## YHfRuAg (P4mm)
PBEsol+DMFT results
largest lasting moment of a d shell in the paramagnet: 0.062 μB
largest instantaneous moment of a d shell: 1.464 μB
mass enhancement of the quasiparticles: 1.030

## Co5Al4Sn (P4/mmm)
PBEsol+DMFT results
largest lasting moment of a d shell in the paramagnet: 0.211 μB
largest instantaneous moment of a d shell: 1.331 μB
mass enhancement of the quasiparticles: 1.436

## HfNbSn (I4mm)
PBEsol+DMFT results
largest lasting moment of a d shell in the paramagnet: 0.194 μB
largest instantaneous moment of a d shell: 1.771 μB
mass enhancement of the quasiparticles: 1.107

## MnRu2Al (R-3m)
PBEsol+DMFT results
largest lasting moment of a d shell in the paramagnet: 2.793 μB
largest instantaneous moment of a d shell: 3.133 μB

## Hf2CrMn3 (R-3m), +1.5% uniaxial strain along [1-100], other dimensions held
PBEsol+DMFT results
largest lasting moment of a d shell in the paramagnet: 1.258 μB
largest instantaneous moment of a d shell: 2.446 μB
mass enhancement of the quasiparticles: 2.324

## Heusler MnPd2Ge
PBEsol+DMFT results
largest lasting moment of a d shell in the paramagnet: 3.919 μB
largest instantaneous moment of a d shell: 4.007 μB

## TiTaAl2 (P2/m)
PBEsol+DMFT results
largest lasting moment of a d shell in the paramagnet: 0.263 μB
largest instantaneous moment of a d shell: 1.632 μB
mass enhancement of the quasiparticles: 1.160

## FeCo4Al3 (P4/mmm), on the lattice of FeCo4Ga3
PBEsol+DMFT results
largest lasting moment of a d shell in the paramagnet: 2.529 μB
largest instantaneous moment of a d shell: 2.750 μB

## Ta3Cr (P4/mmm)
PBEsol+DMFT results
largest lasting moment of a d shell in the paramagnet: 0.693 μB
largest instantaneous moment of a d shell: 2.134 μB
mass enhancement of the quasiparticles: 1.268

## FeCo4 (I4/m)
PBEsol+DMFT results
largest lasting moment of a d shell in the paramagnet: 1.611 μB
largest instantaneous moment of a d shell: 2.297 μB
mass enhancement of the quasiparticles: 2.370

## VSnS2Se2 (P-3m1)
PBEsol+DMFT results
largest lasting moment of a d shell in the paramagnet: 0.935 μB
largest instantaneous moment of a d shell: 1.989 μB
mass enhancement of the quasiparticles: 1.920

## Sn2TiO4 (P-3m1)
PBEsol+DMFT results
largest lasting moment of a d shell in the paramagnet: 0.000 μB
largest instantaneous moment of a d shell: 1.232 μB

## Cu2CrBr6 (R-3)
PBEsol+DMFT results
remark: doubtful: differences from other cells or methods may come from unequal k-meshes, smearings or other settings
largest lasting moment of a d shell in the paramagnet: 2.262 μB
largest instantaneous moment of a d shell: 2.550 μB

## ZrTiHfN3 (Imm2)
PBEsol+DMFT results
largest lasting moment of a d shell in the paramagnet: 0.148 μB
largest instantaneous moment of a d shell: 1.446 μB
mass enhancement of the quasiparticles: 1.139

## Mn3Co4Ge2 (P-3m1)
PBEsol+DMFT results
largest lasting moment of a d shell in the paramagnet: 3.314 μB
largest instantaneous moment of a d shell: 3.512 μB

## delafossite PdCoO2 (R-3m)
PBEsol+DMFT results
largest lasting moment of a d shell in the paramagnet: 0.060 μB
largest instantaneous moment of a d shell: 1.033 μB
mass enhancement of the quasiparticles: 1.221